| crystal | space group | functional | remark | net magnetic moment μ [Bohr magnetons per atom] |
|---|---|---|---|---|
| Ni$_2$CoB$_2$ | C2/m | DFT-r2SCAN | - | 0.0 |
| MnZnGe2As4 | Pmc21 | DFT-r2SCAN | - | 0.0 |
| ilmenite-type SnMgO$_3$ | - | r2SCAN+rVV10 | - | 0.0 |
| Hg$_4$SF$_2$ | Pnn2 | r2SCAN+D4 | - | 0.0 |
| rock-salt HgO | Fm$\bar{3}$m | r2SCAN+rVV10 | - | 0.0 |
| AsCl$_9$ | P$\bar{1}$ | r2SCAN+D4 | - | 0.0 |
| Rb2AlS2I | Cmmm | HSEsol | - | 0.0 |
| Y2Fe17C3 | R-3m | DFT-r2SCAN | - | 1.9 |
| CaB$_2$H$_8$ | C2 | DFT-r2SCAN | - | 0.0 |
| LaBN$_2$ | R$\bar{3}$c | r2SCAN+rVV10 | - | 0.0 |
| RuUB$_4$ | Cmmm | DFT-r2SCAN | - | 0.0 |
| Fe$_2$Mn$_3$F$_{12}$ | P2/c | r2SCAN+U | - | 0.3 |
| MoLu$_2$O$_6$ | I4$_1$/acd | DFT-r2SCAN | - | 0.0 |
| Ni$_7$B$_3$ | P6$_3$mc | DFT-r2SCAN | - | 0.0 |
| ThIr2B2 | I4/mmm | DFT-r2SCAN | - | 0.0 |
| V$_2$Cs$_3$Br$_9$ | P6$_3$/mmc | r2SCAN+U+rVV10 | the magnetic order is undecided | 0.3 |
| LiMgPt2 | I4/mmm | DFT-r2SCAN | - | 0.0 |
| Pd2GaSb | Pmn21 | DFT-r2SCAN | - | 0.0 |
| LaOI | P4/nmm | r2SCAN+rVV10 | - | 0.0 |
| Cr3O4F2 | P42/mnm | r2SCAN+rVV10 | - | 0.9 |
| Lu$_3$O$_4$Cl | Cmcm | DFT-PBE | - | 0.0 |
| Sm2Pd2Cd | P4/mbm | DFT-r2SCAN | 4f moments left out | 0.0 |
| BeSm$_2$SrO$_5$ | P222$_1$ | DFT-HSE06 | 4f moments left out | 0.0 |
| SrLaScO4 | Cmc21 | DFT-PBE | - | 0.0 |